Simulation summary

DFT-r2SCAN predicts that an O atom (bonded to 2 In and 2 Zn; 2.97 Å from the defect) at an O vacancy (charge 0; the missing O was bonded to 2 In and 2 Zn; nearest metals Zn at 1.7 Å, In at 2.1 Å, In at 2.1 Å, Zn at 2.7 Å and Zn at 3.3 Å) in amorphous In-Zn oxide (In:Zn = 1:2) (remark: such values missed their lab check; a learned potential made the glass; it may ionize in a larger cell) has a quadrupole coupling C_Q of ¹⁷O of 2.37 MHz and a field-gradient asymmetry η of 0.66. r²SCAN on r²SCAN+rVV10 geometries predicts that a surface Si atom (bonded to 3 Co and 3 Si, and to Cl of the adsorbate; 0.1 Å below the adsorbate-free surface's top heavy atom; one of 3 alike) beside reacted SnCl4 (split into Cl2Sn (on Co and Si) and 2 × Cl (on Co and Si)) on bare CoSi2(111), ending in a Si-Co-Si trilayer (coverage 0.91 per nm²) (remark: other products may be lower) has a Bader charge of Si (ground state) of 0.87 e, a Bader charge of Si (with the core hole, counting its charge) of -0.15 e and a range of the initial-state Si 2p3/2 shifts over the like atoms (highest less lowest) of 0.13 eV. r²SCAN on HSE06 geometries gives fluorine replacing oxygen next to a missing oxygen atom in theta-alumina (charge 0, spin 1/2, on the O site with 3 Al at a mean 1.83 Å and the O site with 3 Al at a mean 1.79 Å, about C1 symmetry, nucleus: O with 4 Al at 1.79 to 2.04 Å, 3.06 Å from the atom with the most spin) a quadrupole coupling eQVzz/h of ¹⁷O of -1.23 MHz and a net spin on the atom (in its Voronoi cell) of 0.054 electrons. r²SCAN+rVV10 predicts that the ligand transfer F* + SiI4 → I* + SiFI3, which hands I to a top Zn atom (originally bonded to 4 F and 1 O) on fluorinated (10-10)-oriented wurtzite ZnO, fluorine areal density 11.9×10¹⁴ cm⁻² (1.34 nm² cell) (remark: the surface is metastable, as it has a lower form) has a length of the new I-Zn bond in the product of 2.61 Å. r²SCAN+rVV10//rev-vdW-DF2 gives the reaction BHCl2* → BHCl* + Cl* on Rh(100) (remark: not checked against measurements) a reaction energy (each species adsorbed separately) of -0.71 eV. PBEsol on HSE06 geometries gives zirconium replacing hafnium next to a missing oxygen atom in o-hafnium oxide (Pca2_1, #29) (charge -1, spin 1/2, on the O site with 4 Hf at a mean 2.18 Å, about C1 symmetry, nucleus: O with 3 Hf at 2.02 to 2.17 Å, 5.48 Å from the atom with the most spin) (remark: the electron may be partly the host's own) an isotropic ¹⁷O hyperfine coupling a of -5.29 MHz, an axial ¹⁷O hyperfine coupling b (A∥ = a + 2b) of -0.81 MHz, a quadrupole coupling eQVzz/h of ¹⁷O of 1.52 MHz and a net spin on the atom (in its Voronoi cell) of 0.006 electrons. RPBE//r²SCAN+rVV10 gives the reaction O-Ti(OEt)3* + H2O → O-Ti(OH)(OEt)2* + EtOH (co-reactant's ligand exchange; following O-H* + Ti(OEt)4 → O-Ti(OEt)3* + EtOH; the grafted Ti is bonded to one O of the surface) on α-cristobalite SiO2(101) with a single-silanol density of 4.9 nm⁻² (1.63 nm² cell) (remark: not checked against measurements) an adsorption energy before reaction (negative if bound) of -0.28 eV, a reaction energy (from the separated reactants to the separated products) of -0.09 eV, a reaction energy (from the separated reactants to the separated products, at the best site found) of -0.14 eV, a reaction energy (from the separated reactants to the adsorbed products, before desorption) of -0.08 eV and a desorption energy of the gaseous product of -0.01 eV. HSE06 on r²SCAN geometries gives S_Te at the Cd core of the 30° Shockley partial dislocation in cadmium telluride (F-43m, #216) (Burgers vector 1/6⟨112⟩, line along ⟨110⟩, glide plane (111), core structure: glide set, unreconstructed, one defect per 18.5 Å of line) (remark: the same calculation in r2SCAN missed its lab check in Si) a binding energy to the dislocation (positive if they attract, charge 0) of 0.14 eV. detailed balance with unit sticking on optB88-vdW//rev-vdW-DF2 gives AlCpI2 adsorbed on Al-terminated D023-ZrAl3(110) (remark: the same calculation in rev-vdW-DF2 missed its lab check on binding energies; some starts fell apart, so it may be short-lived) a log10 of the desorption rate constant in s⁻¹ (200 °C) of -8.0, a log10 of the desorption rate constant in s⁻¹ (300 °C) of -3.5 and a log10 of the desorption rate constant in s⁻¹ (400 °C) of -0.4. harmonic transition-state theory on RPBE//rev-vdW-DF2 gives the surface reaction HCOOH* → CHOH* + O* over Ru(10-15) in the presence of 1.8 adsorbed acac groups per nm² (1.69 nm² cell, acac: acetylacetonate) (remark: the barrier may be far too high, as the path may not begin at the reactant's lowest pose; the barrier may be too low, as DFT didn't follow the whole path) a log10 of the forward rate constant in s⁻¹ (200 °C) of 2.5, a log10 of the forward rate constant in s⁻¹ (300 °C) of 4.3, a log10 of the forward rate constant in s⁻¹ (400 °C) of 5.5 and a log10 of the backward rate constant in s⁻¹ (300 °C, per site at unit coverages) of -4.4. DFT-r2SCAN gives an In atom (bonded to 5 O; 2.78 Å from the defect) at an O vacancy holding one H (charge +1; as H on metal; the missing O was bonded to 1 In and 3 Zn; nearest metals Zn at 1.9 Å, Zn at 2.3 Å, Zn at 2.5 Å, In at 2.8 Å and Zn at 3.8 Å) in amorphous In-Ga-Zn-O (In:Ga:Zn = 2:1:2) (remark: not checked against measurements; a learned potential made the glass; without the cell's charged background, about 0.2 eV higher per unit of positive charge; with the core hole its sign may differ) an initial-state In 1s binding-energy shift (relative to its element's mean in the defect-free film) of 0.57 eV and an initial-state In 1s binding-energy shift (relative to the same atom without the defect) of 0.11 eV. HSE06 on r²SCAN+rVV10 geometries predicts that polar orthorhombic (Pca21) ZrO2 with Sc on 12.5% of the cation sites and compensating vacancies on 3.12% of the O sites ((001) film at 0% biaxial strain, one quasi-random Zr28Sc4O62 cell, lowest unconstrained path found for polarization reversal in 32 formula units) (remark: not checked against measurements) has a switching barrier of 12.6 meV per formula unit. DFT-r2SCAN predicts that interstitial In near the interface of amorphous HfO2 on amorphous In3GaZn2O8 (5.3 Å into the amorphous HfO2 from interface 1, bonded to 6 O at charge +3, bonded to 1 Hf + 4 O at charge +1) (remark: one site in one model; one charge is only metastable; includes a wider rearrangement of the stack; the defect moves or rebonds away from this site; not converged with the cell's size; its depth differs with its charge; the same calculation in HSE06 missed its lab check) has a transition level above valence band of amorphous In3GaZn2O8 (+3/+2) of 1.86 eV and a transition level above valence band of amorphous In3GaZn2O8 (+3/+1) of 1.56 eV. r²SCAN+rVV10 with spin–orbit coupling predicts that an adatom of N on free-standing monolayer GaS (remark: the same atoms are lower as another defect; such values missed their lab check) has a transition level above valence band (+1/0) of 0.04 eV, a transition level below conduction band (+1/0) of 2.76 eV, a transition level relative to the vacuum level (+1/0) of -6.45 eV, a transition level above valence band (0/-1) of 1.86 eV, a transition level below conduction band (0/-1) of 0.94 eV and a transition level relative to the vacuum level (0/-1) of -4.63 eV. DFT-PBEsol predicts that interstitial B at the coincidence interface of Al-terminated θ-CuAl2(001) with Ti(0001) (one solute atom per 1.08 nm², matched at 3:15 surface cells, rotated by 15°, Ti strained by 0.1% and -3.6%) (remark: not checked against measurements; an idealized interface, with no sites tried inside the Ti; the partner has distorted; may depend strongly on the coverage; the interface was relaxed in a higher electronic state) has a segregation energy from an interstitial site in bulk CuAl2 (negative if bound) (most stable site) of -2.50 eV. r²SCAN+rVV10 gives a C atom (in C4H10AlO; bonded to 3 H and Al) of reacted AlMe2(OiPr) (split into C4H10AlClO (with Cl from the slab, with no bond to the surface) and CH3 (on Ge)) on (100)-oriented Si0.5Ge0.5 in the 2×1 dimer reconstruction with one chemisorbed Cl at every dimer atom (coverage 0.82 per nm²) (remark: one random arrangement of the alloy; other products may be lower) a bond length C-H of 1.09 Å, a bond length C-Al of 1.93 Å and a height above the adsorbate-free surface's top heavy atom of 3.2 Å.